First-principles data

We ran GGA-PBEsol on K2Mg2SbP (Imma) and found that its static k value is 13.
When Ta3NbRu4Sb4 (P-43m) is calculated with GGA-PBEsol (remark: doubtful), the static k value is 33.
We ran GGA-PBEsol on Ba3SrN2Br2 (Pm, no. 6) (remark: doubtful) and found that its static k value is 32.
When KInSe2 (I4/mcm, no. 140) is calculated with GGA-PBEsol, the static k value is 10.
We ran GGA-PBEsol on AgHF2 (R-3m) and found that its static k value is 7.
When CdBeSSe (P3m1, no. 156) is calculated with GGA-PBEsol (remark: doubtful), the static k value is 10.
When TiSiO4 (F-43m) is calculated with GGA-PBEsol, the static k value is 5. Experimentally, Ti0.5Si0.5O2 (alloy) has a static permittivity of 23 (sol-gel film calcined at 600 C, 0.5 kHz to 13 MHz, approximate).
When MgZnSe2 (P3m1, no. 156) is calculated with GGA-PBEsol, the static k value is 9.